DFT results

YNi5Al7 in Imm2 by DFT (r2SCAN) → shear modulus 92 GPa, Young's modulus 227 GPa
ZrTi2O6 in C2/m by hybrid DFT (HSE06) → calculated least direct gap 4.83 eV